Q: What does r²SCAN give for cubic double perovskite Sr2AlTaO6?
A: The incompressibility is 188 GPa.

Q: What does Boltzmann equation in r2SCAN+rVV10 give for BeSnSb2 (space group I-42d)?
A: The relative coherence contribution to the lattice thermal conductivity at 300 K (BTE, r2SCAN) is 0.43 %, the κph anisotropy ratio (max/min, 300 K, r2SCAN-BTE) is 1.15, the lowest principal lattice thermal conductivity at 300 K from the phonon Boltzmann equation with r2SCAN force constants is 18.27 W/(m K), the mean fractional phonon linewidth at T = 300 K from r²SCAN Boltzmann transport calculations is 0.45 % and the κl,avg (300 K, phonon BTE, r2SCAN) is 20.07 W/(m K).

Task: estimate the HSE06 result for chalcopyrite CuBS2.
Answer: cell volume per atom 14.2 A^3/atom

Q: What does r2SCAN+DMFT at 600 K with a fixed double counting give for Ti2FeSi2 (space group C2/m) (double counting: fixed, kelvin: 600)?
A: The magnetic-ion PDOS normalized to the total DOS at the poorer DMFT gap edge (0 when the gap is absent or determined by a wide band) is 0.00 %.